Simulation summary

DFT (r2SCAN) run on tetragonal HfRh₄Zn₂Ga (P4/mmm, #123) finished: imaginary part of the interband dielectric function at 0.5 eV = 26, imaginary part of the interband dielectric function at 0.75 eV = 25, imaginary part of the interband dielectric function at 1 eV = 23, imaginary part of the interband dielectric function at 1.25 eV = 22, imaginary part of the interband dielectric function at 1.5 eV = 24, imaginary part of the interband dielectric function at 2 eV = 18
DFT (r2SCAN) run on Nb10Mo (C2/m) finished: imaginary part of the interband dielectric function at 0.5 eV = 86, imaginary part of the interband dielectric function at 0.75 eV = 25, imaginary part of the interband dielectric function at 1 eV = 14, imaginary part of the interband dielectric function at 1.25 eV = 15, imaginary part of the interband dielectric function at 1.5 eV = 18, imaginary part of the interband dielectric function at 2 eV = 22
DFT (r2SCAN) run on trigonal Ba₃Mg₂Au₄Ga₂ (P3̄m1, #164) finished: imaginary part of the interband dielectric function at 0.5 eV = 57, imaginary part of the interband dielectric function at 0.75 eV = 31, imaginary part of the interband dielectric function at 1 eV = 30, imaginary part of the interband dielectric function at 1.25 eV = 25, imaginary part of the interband dielectric function at 1.5 eV = 23, imaginary part of the interband dielectric function at 2 eV = 16
DFT (r2SCAN) run on SrLaSn6 (P4/mmm) finished: imaginary part of the interband dielectric function at 3 eV = 8.9, imaginary part of the interband dielectric function at 5 eV = 5.5
DFT (r2SCAN) run on monoclinic Ca₂Ge₂Si (C2/m, #12) finished: imaginary part of the interband dielectric function at 0.5 eV = 31, imaginary part of the interband dielectric function at 0.75 eV = 18, imaginary part of the interband dielectric function at 1 eV = 19, imaginary part of the interband dielectric function at 1.25 eV = 21, imaginary part of the interband dielectric function at 1.5 eV = 17, imaginary part of the interband dielectric function at 2 eV = 13
DFT (r2SCAN) run on LaPdCd (P-62m) finished: imaginary part of the interband dielectric function at 0.5 eV = 94, imaginary part of the interband dielectric function at 0.75 eV = 49, imaginary part of the interband dielectric function at 1 eV = 29, imaginary part of the interband dielectric function at 1.25 eV = 19, imaginary part of the interband dielectric function at 1.5 eV = 19, imaginary part of the interband dielectric function at 2 eV = 14
DFT (r2SCAN) run on tetragonal Y₃ScAg₄ (P4/mmm, #123) finished: imaginary part of the interband dielectric function at 0.5 eV = 69, imaginary part of the interband dielectric function at 0.75 eV = 52, imaginary part of the interband dielectric function at 1 eV = 18, imaginary part of the interband dielectric function at 1.25 eV = 8.8, imaginary part of the interband dielectric function at 1.5 eV = 7.2, imaginary part of the interband dielectric function at 2 eV = 6.0
DFT (r2SCAN) run on trigonal Zr₃Cu₄Zn₂ (P3̄m1, #164) finished: imaginary part of the interband dielectric function at 3 eV = 14, imaginary part of the interband dielectric function at 5 eV = 9.4